DFT results

1. Pt3Cu2ZnH2 (space group P4/mmm): r²SCAN formation energy per atom -0.18 eV atom⁻¹
2. rhombohedral copper gold niobium selenide Cu3Au3Nb2Se8 (space group R3m): r²SCAN formation energy per atom -0.49 eV atom⁻¹